c-silicon, Sb on a lattice site next to a C interstitial defect, charge 0, Cs symmetry, local vibrational mode: the 2nd highest of 3, mainly a stretch of Si-C; PBEsol at r²SCAN's lattice; harmonic frequency calculated in the 64-atom host supercell with one k-point: 848 cm^-1
α-quartz SiO2 (space group P3221), Ge on Si's site next to interstitial H, charge -1, C1 symmetry, local vibrational mode: the highest of 2, mainly a stretch of O-H; PBEsol at r²SCAN's lattice (remark: the structure may be metastable in r2SCAN; rough, as the stretch pulls hard on its neighbours); harmonic wavenumber: 3029 cm^-1